Calculated properties

Compound, Space group, Functional, Remark, Result
NiPt₂Sn₄, "C2/m, #12", DFT (r2SCAN), -, second-order elastic constant C44 39.1 GPa; second-order elastic constant C55 42.4 GPa; second-order elastic constant C66 45.4 GPa; second-order elastic constant C15 -18.4 GPa; second-order elastic constant C25 8.9 GPa; second-order elastic constant C35 13.1 GPa
KNH2, P21/m, r2SCAN+rVV10, -, second-order elastic constant C44 7.5 GPa; second-order elastic constant C55 7.3 GPa; second-order elastic constant C66 20.1 GPa; second-order elastic constant C15 3.5 GPa; second-order elastic constant C25 1.5 GPa; second-order elastic constant C35 -1.9 GPa
RhIr₂Al₃, "P4/mmm, #123", DFT (r2SCAN), -, second-order elastic constant C11 393 GPa; second-order elastic constant C12 163 GPa; second-order elastic constant C13 165 GPa; second-order elastic constant C33 389 GPa; second-order elastic constant C44 136 GPa; second-order elastic constant C66 137 GPa
KCN₄HO₅, "Cc, #9", DFT (r2SCAN), -, second-order elastic constant C44 18.6 GPa; second-order elastic constant C55 9.1 GPa; second-order elastic constant C66 10.9 GPa; second-order elastic constant C15 8.6 GPa; second-order elastic constant C25 -3.3 GPa; second-order elastic constant C35 1.6 GPa
Tm5(BO3)2F9, C2/c, DFT (r2SCAN), -, second-order elastic constant C46 -14.4 GPa
C₁₈H₃₈N₄O₇, "C2, #5", r2SCAN+rVV10, -, second-order elastic constant C44 5.2 GPa; second-order elastic constant C55 9.8 GPa; second-order elastic constant C66 4.1 GPa; second-order elastic constant C15 -2.0 GPa; second-order elastic constant C25 -1.6 GPa; second-order elastic constant C35 -1.9 GPa
BaIn₂O₄, "Pnma, #62", DFT (r2SCAN), -, second-order elastic constant C11 216 GPa; second-order elastic constant C12 82.0 GPa; second-order elastic constant C13 99.0 GPa; second-order elastic constant C22 266 GPa; second-order elastic constant C23 102 GPa; second-order elastic constant C33 211 GPa
V₂O(BO₃), "P2₁/c, #14", r2SCAN+U, -, second-order elastic constant C11 212 GPa; second-order elastic constant C12 120 GPa; second-order elastic constant C13 104 GPa; second-order elastic constant C22 260 GPa; second-order elastic constant C23 144 GPa; second-order elastic constant C33 379 GPa
LaY(AsO₄)₂, "I-4, #82", DFT (r2SCAN), -, second-order elastic constant C11 240 GPa; second-order elastic constant C12 125 GPa; second-order elastic constant C13 99.7 GPa; second-order elastic constant C33 202 GPa; second-order elastic constant C44 58.2 GPa; second-order elastic constant C66 79.6 GPa
La₂MnGaO₆, "P2₁/c, #14", r2SCAN+U, -, second-order elastic constant C44 86.7 GPa; second-order elastic constant C55 89.6 GPa; second-order elastic constant C66 78.2 GPa; second-order elastic constant C15 -27.8 GPa; second-order elastic constant C25 -3.9 GPa; second-order elastic constant C35 -2.4 GPa
ScMoC₂, "R-3m, #166", DFT (r2SCAN), -, second-order elastic constant C11 511 GPa; second-order elastic constant C12 120 GPa; second-order elastic constant C13 144 GPa; second-order elastic constant C33 472 GPa; second-order elastic constant C44 188 GPa; second-order elastic constant C14 34.3 GPa
Y5P4Te, Immm, DFT (r2SCAN), -, second-order elastic constant C11 163 GPa; second-order elastic constant C12 27.5 GPa; second-order elastic constant C13 66.8 GPa; second-order elastic constant C22 198 GPa; second-order elastic constant C23 26.8 GPa; second-order elastic constant C33 161 GPa
CsC₄O₃N₂H₄I, "P-1, #2", DFT (r2SCAN), -, second-order elastic constant C11 15.6 GPa; second-order elastic constant C12 7.0 GPa; second-order elastic constant C13 5.5 GPa; second-order elastic constant C22 24.2 GPa; second-order elastic constant C23 11.3 GPa; second-order elastic constant C33 30.7 GPa
Ca4Cu3In, Pmm2, DFT (r2SCAN), -, second-order elastic constant C44 21.1 GPa; second-order elastic constant C55 21.6 GPa; second-order elastic constant C66 25.1 GPa
Ba₃Mn₂IrO₉, "R-3m, #166", r2SCAN+U, -, second-order elastic constant C11 206 GPa; second-order elastic constant C12 68.5 GPa; second-order elastic constant C13 50.1 GPa; second-order elastic constant C33 235 GPa; second-order elastic constant C44 37.0 GPa; second-order elastic constant C14 0.4 GPa
Au₂ZnIn, "P2₁/m, #11", DFT (r2SCAN), -, second-order elastic constant C46 9.1 GPa
VSb, Pnma, DFT (r2SCAN), -, second-order elastic constant C44 47.5 GPa; second-order elastic constant C55 94.8 GPa; second-order elastic constant C66 97.0 GPa
In₂CrF₆, "P-1, #2", r2SCAN+U, -, second-order elastic constant C11 86.1 GPa; second-order elastic constant C12 37.7 GPa; second-order elastic constant C13 41.7 GPa; second-order elastic constant C22 52.8 GPa; second-order elastic constant C23 33.0 GPa; second-order elastic constant C33 131 GPa
Sr₂Cu₂ZrSe₅, "C2/m, #12", DFT (r2SCAN), -, second-order elastic constant C11 79.9 GPa; second-order elastic constant C12 34.9 GPa; second-order elastic constant C13 40.9 GPa; second-order elastic constant C22 120 GPa; second-order elastic constant C23 25.8 GPa; second-order elastic constant C33 72.5 GPa
Hf2MoB6, P6/mmm, DFT (r2SCAN), -, second-order elastic constant C11 596 GPa; second-order elastic constant C12 95.7 GPa; second-order elastic constant C13 155 GPa; second-order elastic constant C33 432 GPa; second-order elastic constant C44 221 GPa
CaMg₄Sn₅, "P4/mmm, #123", DFT (r2SCAN), elastically unstable, second-order elastic constant C11 30.5 GPa; second-order elastic constant C12 66.6 GPa; second-order elastic constant C13 42.6 GPa; second-order elastic constant C33 61.7 GPa; second-order elastic constant C44 6.6 GPa; second-order elastic constant C66 11.9 GPa
W₃GaAl₃Ge₂, "C2, #5", DFT (r2SCAN), -, second-order elastic constant C46 -1.2 GPa
C₂₄H₂₆N₄O₆S₂, "P-1, #2", r2SCAN+rVV10, -, second-order elastic constant C11 22.8 GPa; second-order elastic constant C12 12.4 GPa; second-order elastic constant C13 7.8 GPa; second-order elastic constant C22 26.3 GPa; second-order elastic constant C23 10.6 GPa; second-order elastic constant C33 21.3 GPa
Ta6PtIn, Pm-3, DFT (r2SCAN), -, second-order elastic constant C11 382 GPa; second-order elastic constant C12 123 GPa; second-order elastic constant C44 67.3 GPa
CaAuSn, "Imm2, #44", DFT (r2SCAN), -, second-order elastic constant C44 28.2 GPa; second-order elastic constant C55 42.9 GPa; second-order elastic constant C66 27.7 GPa
spinel ZnIn2O4, Fd-3m, DFT (r2SCAN), -, second-order elastic constant C11 224 GPa; second-order elastic constant C12 123 GPa; second-order elastic constant C44 76.1 GPa
ZrRhCu₂, "I4/mmm, #139", DFT (r2SCAN), -, second-order elastic constant C11 244 GPa; second-order elastic constant C12 160 GPa; second-order elastic constant C13 132 GPa; second-order elastic constant C33 214 GPa; second-order elastic constant C44 93.1 GPa; second-order elastic constant C66 16.4 GPa
Ca2NiPtP2, Pmc21, DFT (r2SCAN), -, second-order elastic constant C11 147 GPa; second-order elastic constant C12 41.5 GPa; second-order elastic constant C13 50.3 GPa; second-order elastic constant C22 244 GPa; second-order elastic constant C23 72.1 GPa; second-order elastic constant C33 195 GPa
V₅Rh₆Ge, "Immm, #71", DFT (r2SCAN), -, second-order elastic constant C44 141 GPa; second-order elastic constant C55 163 GPa; second-order elastic constant C66 123 GPa
RuRh₆Ga, "P4/mmm, #123", DFT (r2SCAN), -, second-order elastic constant C11 417 GPa; second-order elastic constant C12 192 GPa; second-order elastic constant C13 193 GPa; second-order elastic constant C33 396 GPa; second-order elastic constant C44 158 GPa; second-order elastic constant C66 179 GPa
La8Co4Au, C2/m, DFT (r2SCAN), -, second-order elastic constant C46 0.5 GPa
Sc₄RhCu₃, "Pmmm, #47", DFT (r2SCAN), -, second-order elastic constant C11 146 GPa; second-order elastic constant C12 85.2 GPa; second-order elastic constant C13 87.0 GPa; second-order elastic constant C22 165 GPa; second-order elastic constant C23 68.3 GPa; second-order elastic constant C33 167 GPa